Simulation summary

aqueous SiF3-N(CH3)SiH3 + HF reaction (Si–N cleavage, SiCN cluster model), 3 added explicit waters, c(etchant) = 1 mol/L, along the associative path
functional: B3LYP-D4/C-PCM
remark: this method missed its lab check; ωB97M-V's Si-N barriers are far below those from measured etch rates
G(top) − G(bottom) at 25 °C for the two points that set the ωB97M-V barrier: 42.0 kJ/mol

aqueous-phase rupture of the Zr–N linkage in Zr(OH)3-NHZr(OH)3, a molecular model of surface-oxidised zirconium nitride, by H2O2 whose O–O bond stays unbroken, 3 extra explicit H2O, [etchant] = 1 M, incoming ligand coordinates to the metal first
functional: B3LYP-D4/C-PCM
remark: this method missed its lab check; the metal has fewer neighbors than in many solids, so may react far more easily than its film; the metal may hold too few waters; ωB97M-V's barriers on metals are below measured ones; forms with a further bridge, which can be much lower, were left out
G(top) − G(bottom) at 25 °C for the two points that set the ωB97M-V barrier: 43.4 kJ/mol

Ge–O bond cleavage of the Ge(GeH3)2(OH)–OGeH3 cluster (native GeOx model) by HCl in water, associative mechanism, 3 additional explicit waters, preformed etchant complex at 1 mol/L
functional: B3LYP-D4/C-PCM
remark: this method missed its lab check
G(top) − G(bottom) at 25 °C for the two points that set the ωB97M-V barrier: 11.3 kJ/mol

Si-Si scission by HF(aq) (Si model cluster: Si(OH)3-Si(SiH3)3), 3 added explicit waters, c(etchant) = 1 mol/L, along the associative path
functional: B3LYP-D4/C-PCM
remark: this method missed its lab check
G(top) − G(bottom) at 25 °C for the two points that set the ωB97M-V barrier: 74.5 kJ/mol

the aqueous cleavage of the Si-Ge bond of Si(OH)2F-GeH3 (a cluster model of SiGe) by HF, 3 further explicit waters, etchant at 1 mol/L, associative path
functional: B3LYP-D4/C-PCM
remark: this method missed its lab check; ωB97M-V's barriers for Ge and SiGe are far above those from measured etch rates
G(top) − G(bottom) at 25 °C for the two points that set the ωB97M-V barrier: 77.8 kJ/mol

cleavage of the Si-O bond at Si(CH3)2-O by the OH⁻ anion in water, low-κ organosilicate ring model Si(CH3)2O(SiH2O)3, 3 added explicit waters, c(etchant) = 1 mol/L, along the associative path
functional: B3LYP-D4/C-PCM
remark: this method missed its lab check
G(top) − G(bottom) at 25 °C for the two points that set the ωB97M-V barrier: 76.6 kJ/mol

the aqueous cleavage of the Si-N bond of Si(NHSiH3)(NH2)2-NHSiH3 (a cluster model of silicon nitride) by HF2⁻ with NH4⁺, 3 further explicit waters, etchant at 1 mol/L, its parts already together, associative path
functional: B3LYP-D4/C-PCM
remark: this method missed its lab check; probably overstates the barrier, as another protonated group would leave first; ωB97M-V's Si-N barriers are far below those from measured etch rates
G(top) − G(bottom) at 25 °C for the two points that set the ωB97M-V barrier: 42.7 kJ/mol

the aqueous cleavage of the Si-O bond of Si(OH)F2-OSiH3 (a cluster model of SiO2) by water, 4 further explicit waters, in pure water, associative path
functional: B3LYP-D4/C-PCM
remark: this method missed its lab check
G(top) − G(bottom) at 25 °C for the two points that set the ωB97M-V barrier: 45.2 kJ/mol

aqueous cleavage of the Si-Sb bond of Si(OH)3-SbH2 (a cluster model of antimony-doped silicon) by F⁻, 3 added explicit waters, c(etchant) = 1 mol/L, along the associative path
functional: B3LYP-D4/C-PCM
remark: this method missed its lab check
G(top) − G(bottom) at 25 °C for the two points that set the ωB97M-V barrier: 52.8 kJ/mol

aqueous cleavage of the Ti-N bond of Ti(OOH)(OH)2-NHTi(OH)3 (a cluster model of titanium nitride in peroxide) by HF2⁻, 3 extra explicit H2O, [etchant] = 1 M, incoming ligand coordinates to the metal first
functional: B3LYP-D4/C-PCM
remark: this method missed its lab check; a structure keeps a stray imaginary mode; rough, as its top isn't a saddle; the metal has fewer neighbors than in many solids, so may react far more easily than its film; the metal may hold too few waters; ωB97M-V's barriers on metals are below measured ones; forms with a further bridge, which can be much lower, were left out
G(top) − G(bottom) at 25 °C for the two points that set the ωB97M-V barrier: 8.7 kJ/mol

breaking of the Al-O bond by HCl(aq) in aluminum silicate modeled as the cluster Al(OH)2(H2O)-OSi(OH)3, 3 extra explicit H2O, [preassociated etchant] = 1 M, via initial coordination of the entering group to the metal
functional: B3LYP-D4/C-PCM
remark: this method missed its lab check; the metal has fewer neighbors than in many solids, so may react far more easily than its film; the metal may hold too few waters; ωB97M-V's barriers on metals are below measured ones; forms with a further bridge, which can be much lower, were left out
G(top) − G(bottom) at 25 °C for the two points that set the ωB97M-V barrier: 49.2 kJ/mol

aqueous cleavage of the Ge-Ge bond of Ge(OH)2-Ge on an edge of a ten-atom cage cut from germanium and capped with H, as on a (100) face (a cluster model of germanium) by OH⁻, 3 added explicit waters, c(etchant) = 1 mol/L, along the associative path
functional: B3LYP-D4/C-PCM
remark: this method missed its lab check; ωB97M-V's barriers for Ge and SiGe are far above those from measured etch rates
G(top) − G(bottom) at 25 °C for the two points that set the ωB97M-V barrier: 87.7 kJ/mol